Calculated properties

| crystal | space group | case | functional | remark | result |
|---|---|---|---|---|---|
| hydroxyl-covered (0001) face of alpha-Al2O3 bearing 15.3 bridged OH groups per square nanometre | - | C atom (in a molecule with no bond to the surface; bonded to 3 H and C; one of 2 alike) of intact adsorbed acetylacetone (enol), surface coverage 0.73 nm⁻² | PBEsol ΔSCF on r²SCAN+rVV10 geometries | not checked against measurements | C 1s binding energy shift relative to C bonded to 3 H and C in gas-phase Hacac (1.50 Å from its heavy neighbor) -1.13 eV |
| polar orthorhombic ZrO2 (space group 29) with cation-site Sr at 3.12% and compensating O vacancies on 1.56% of the O sublattice | - | (001) film, +2% biaxial strain, one Zr31SrO63 SQS | r²SCAN+rVV10 | - | V per cation 35.12 Å³; average anion off-centring along the polar direction, relative to the fluorite sites 0.255 Å; average in-plane normal stress, (σ_1 + σ_2)/2, tension positive 7.6 GPa |
| [Ti(OH)4(H2O)2](aq) + C2H8O7P2 ⇌ [TiO(C2H6O7P2)(H2O)3](aq) + 2 H2O | - | ligand, in any protonation state: 1-hydroxyethane-1,1-diphosphonate | r²SCAN-D4/SMD//B3LYP-D4 with no outer waters | not checked against measurements, and ωB97M-V/SMD's mean absolute error on binding constants is 8.1 log units | common logarithm of the reaction equilibrium constant at 25 °C 15.3 |
| α-cristobalite SiO2(101) slab with single (Q3) silanols at a coverage of 4.9 nm⁻² | - | C atom (in a molecule with no bond to the surface; bonded to 3 H and C; one of 8 alike) of intact adsorbed Hf(NEt2)4, surface coverage 0.61 nm⁻² | r²SCAN+rVV10 | at best metastable, as a reacted form is lower | carbon–hydrogen bond length 1.09 Å; bond length d(C-C) 1.53 Å; vertical position with respect to the top non-H surface atom prior to adsorption 6.2 Å |
| coincidence interface of tetragonal MoSi2(110) with Si-terminated 3C-SiC(111) | - | 4:9 coincidence cell, rotation angle 0.1°, SiC strained by -2% and -2.3% | r²SCAN+rVV10 | not checked against measurements; an idealized interface | cleavage work within the MoSi2 film or substrate, leaving its interfacial layer attached 4.60 J/m2 |
| amorphous InGaZnO4 of low density (5.53 g/cm³) | - | O atom (bonded to 2 Ga and 1 Zn; 3.50 Å from the defect) at an O vacancy (charge +2; the missing O was bonded to 3 In and 1 Ga; nearest metals Ga at 2.1 Å, In at 2.3 Å, In at 2.6 Å, In at 2.6 Å and Ga at 3.3 Å) | DFT-r2SCAN | such values missed their lab check; a learned potential made the glass; includes a lasting rearrangement of the glass | ¹⁷O QCC (C_Q) 6.25 MHz; electric field gradient asymmetry parameter 0.72 |
| the reaction TiCpCl2* → TiCl2* + (Cp)* on Si-terminated C54-TiSi2(111) | - | - | optB88-vdW//rev-vdW-DF2 | the same calculation in rev-vdW-DF2 missed its lab check; the saddle is mainly another motion than the bond's breaking | activation energy from the adsorbed reactant 1.02 eV |
| the gas-phase reaction GeCl4 → GeCl3 + Cl | - | - | CCSD(T)//PBE0-D3(BJ) | - | bond dissociation energy at 298 K (as an enthalpy) 371.3 kJ/mol |
| Mo | Im-3m, cubic | Se substituting for Mo at the (112) coherent twin boundary | DFT-r2SCAN | - | Bader charge on Se at the site closest to the fault plane -0.90 e; nearest-neighbour distance of Se at the site closest to the fault plane 2.72 Å; Bader charge on Se in the bulk-like region far from the fault -0.89 e; shortest interatomic distance to Se at a site far from the fault 2.742 Å; V_rel (far from the fault) -0.5 Å³ |
| beta-Si3N4 | - | interstitial O atom, charge 0, Cs symmetry, atom: the defect's O, with 1 N and 1 Si as neighbours | PBEsol at r²SCAN's lattice | - | highest local vibrational mode (LVM) frequency with only this atom allowed to move 642 1/cm |
| inner-sphere complexation of [Pd(H2O)4]²⁺ with Cl⁻ in water to give [PdCl(H2O)3]⁺ and H2O | - | - | PBE0-D3(BJ)/SMD//B3LYP-D4 with 12 explicit outer waters | the same calculation in ωB97M-V/SMD missed its lab check; the method's mean absolute error on like measurements is 2.2 log units; a structure keeps a stray imaginary mode | log K for binding at 25 °C 5.1 |
| SiH(NMe2)3 adsorbed on fluorinated monoclinic ZrO2(-111), with 18.0 F per nm² | - | molecular adsorption, coverage 0.75 nm⁻² | r²SCAN+rVV10 | the surface is metastable, as it has a lower form | surface deformation energy 0.25 eV; adsorbate contribution to the deformation energy 0.21 eV; interaction energy (E_int) of the distorted fragments, adsorbate and surface -1.39 eV; ΔE_c,nl on adsorption (nonlocal dispersion term) -0.63 eV |
| 5-atom Cu cluster on CH3-covered Si(111) with full coverage of one CH3 on each top-layer Si atom | - | adsorbed without reacting with the surface | rev-vdW-DF2 | the same calculation in r2SCAN+rVV10 missed its lab check; may include a change of the surface itself; the flat form may be barely stable, or a saddle | energy of the heaped or upright form less the flat-lying form -0.11 eV |
| Zr | P63/mmc | S on Zr's site at the I2 stacking fault on (0001) | PBEsol on r²SCAN geometries | not checked against measurements; the reference site may not be converged; a lower structure may be missing; may be too low, as whole planes slid | segregation energy at the site closest to the fault plane (negative = bound) -0.221 eV; segregation energy at the lowest-energy site near the fault (negative = bound) -0.370 eV |
| gas-phase dissociative electron attachment e⁻ + SiMeF → SiF⁻ + CH3 | - | - | r²SCAN-D4//ωB97X-D3(BJ) | not checked against measurements | reaction threshold energy from thermochemistry at 0 K 1.97 eV |
| elementary step CH3NHCH2CH* → CH3NCH2CH* + H* at the Ni/Si-terminated (111) surface of NiSi | - | - | RPBE//rev-vdW-DF2 | not checked against measurements | ΔE_r (each adsorbed species calculated separately) -0.49 eV |